Simulation summary

With PET-OMat-S (machine-learned potential), we obtain for a sheet of B8C4TeSe3 (remark: doubtful: the cell and its end members may not have kept one structure) an alloy formation energy referenced to the corresponding B2CTe and B2CSe sheets of -5.077 meV per atom.